| crystal | symmetry | case | method | remark | result |
|---|---|---|---|---|---|
| AuIn<sub>2</sub> | Fm-3m | substitutional Ru on the In site, dopant: Ru, 25% | r²SCAN | - | DOS near E<sub>F</sub> (about ±0.4 eV) 0.671 states/eV per atom |
| SnZrNb<sub>2</sub>S<sub>8</sub> | P3m1 | substitutional Pb on the Sn site, 1 out of 4 | rev-vdW-DF2 | - | DOS near E<sub>F</sub> (about ±0.4 eV) 0.367 states/eV per atom |
| Ta<sub>2</sub>WAu | Ama2 | - | OFR2 | - | DOS near E<sub>F</sub> (about ±0.4 eV) 1.066 states/eV per atom |
| Fe2Pd9Bi | P4/mmm | Au substituting for Pd (site 2 of 4), 1 in 18 | r²SCAN | - | DOS near E<sub>F</sub> (about ±0.4 eV) 0.664 states/eV per atom; DOS spin polarization near E<sub>F</sub> -47.16 %; total magnetization of the cell 18.15 Bohr magnetons; highest spin magnetic moment among all atomic sites 3.556 Bohr magnetons |
| zirconium monosulfide | P4/nmm | - | LDA | - | DOS near E<sub>F</sub> (about ±0.4 eV) 0.621 states/eV per atom |
| Sr<sub>2</sub>MgIn<sub>2</sub> | P4/mbm | substitutional Zn on the In site, 1 out of 12 | HSE06 | doubtful | DOS near E<sub>F</sub> (about ±0.4 eV) 0.627 states/eV per atom |
| Ca7Sn2GeN2 | Cmmm | neutral Sn-on-Ca antisite (site 1 of 4), 24-atom cell | HSE03 | - | DOS near E<sub>F</sub> (about ±0.4 eV) 0.162 states/eV per atom |
| Hf<sub>6</sub>Ta<sub>2</sub>C<sub>5</sub>N<sub>3</sub> | Pm | neutral vacant Hf site (site 6 of 6), 32 atoms per supercell | SOGGA | - | DOS near E<sub>F</sub> (about ±0.4 eV) 0.244 states/eV per atom |